First-principles data

Pa2N3F (C2/m) was studied in DFT (r2SCAN), where its mh* (∥ b) equals 0.97 m_e, its effective mass of holes at an angle of 12° to [101] equals 1.9 m_e and its effective mass of holes at an angle of 23° to [101̄] equals 2.9 m_e.